DFT results

amorphous Si3N4 with surface densities of 4.3 NH2 and 4.3 NH per nm², reaction N-[C4H8O]* + Hf(NMe2)4 → N-Hf(NMe2)3* + [C4H8O]NMe2* (Hf(NMe2)4 = tetrakis(dimethylamido)hafnium) at a full inhibitor layer of butanal (bound by butanal → C4H8O*; 0.9 per nm²), in-plane cell area 1.16 nm², pressure of the gas 10 Pa by transition-state theory on r²SCAN+rVV10 (remark: not checked against measurements; its edge-sharing tetrahedra may be unusually reactive; one patch of a glass that a learned potential made; the slab has a lower form; with estimated vibrations) => log10 of the prefactor of the reaction from the adsorbed state in s⁻¹ at 250 °C 13.1, log10(k/s⁻¹) from the adsorbed state at 250 °C -10.3
(111) face of bare copper, ordered monolayer of the thiol C18H38S (R-SH → RS* + ½ H2, R = octadecyl), surface density 4.55 molecules per nm², 1 in each cell by rev-vdW-DF2 (remark: this kind of calculation missed its lab check; without the metal adatoms that real thiolates bind; such tilts were far too large) => tail tilt angle θ from the surface normal 39 °
gas-phase dissociative electron attachment e⁻ + CHCl=CHCl → CHClCCl + H⁻, parent molecule: (Z)-1,2-dichloroethylene by r²SCAN-D4//ωB97X-D3(BJ) (remark: not checked against measurements) => thermodynamic energy threshold E_thr at 0 K 3.73 eV
Mo3Si (Pm-3n), O_i diffusion, P_H2O = P_H2 = 1 bar, hypothetical dilute solution with compound formation suppressed by PBEsol + harmonic transition-state theory on rescaled r²SCAN geometries and vibrations (remark: not checked against measurements) => log10 P (permeability in atoms/m/s, T = 100 °C) -30.6, log10 P (permeability in atoms/m/s, T = 400 °C) -7.8, log10 P (permeability in atoms/m/s, T = 800 °C) 2.9